Calculated properties

F substituting for Se (F$_{Se}$) in zincblende ZnSe (F$\bar{4}$3m, No. 216) (1×10²⁰ cm⁻³ defects in the +1 charge state, F displaced from the lattice site on relaxation, without phonon–carrier scattering) was studied in r²SCAN + T-matrix and Boltzmann transport (remark: this method missed its lab check on dopants that give free carriers; rough, as a distortion around the defect is nearly unstable), where its average mass-only phonon-defect scattering rate at 0.5 THz equals 0.014 ns⁻¹, its average mass-only phonon-defect scattering rate at 1 THz equals 0.25 ns⁻¹, its average mass-only phonon-defect scattering rate at 1.5 THz equals 1.5 ns⁻¹, its average mass-only phonon-defect scattering rate at 2 THz equals 6.8 ns⁻¹ and its average mass-only phonon-defect scattering rate at 3 THz equals 21 ns⁻¹.